hybrid DFT (HSE06) gives Fr3HBr2 (space group P-3m1) a computed energy gap of 3.5 eV.
hybrid DFT (HSE06) predicts that YNbGe (space group P4/nmm) has a cell volume per atom of 21 Å³ per atom.
PET-OMat-S (machine-learned potential) gives MgScGa (space group P63/mmc) a cell volume per atom of 20 Å³ per atom.
r2SCAN+rVV10 gives MgTiRuIr (space group F-43m) a formation energy per atom of -0.6 eV/atom.
r2SCAN+D3(BJ) gives YRh2Sn (space group I4/mmm) a cell volume per atom of 18 Å³ per atom.
DFT (PBEsol) predicts that SrO (space group P42/mnm) has a lowest zone-center optical phonon frequency (negative if imaginary) of 46.30 cm-1.
HSE12s predicts that In2Al2P3As (space group P-4m2) has a lowest zone-center optical phonon frequency (negative if imaginary) of 57.48 cm-1.
DFT (r2SCAN) predicts that MoP2 (space group Cmc21) (+6.75% shear strain between [001] and [010]) (remark: doubtful) has an electron-phonon interaction constant lambda of 0.180 and an electron mean free path at 300 K of 15.26 nm.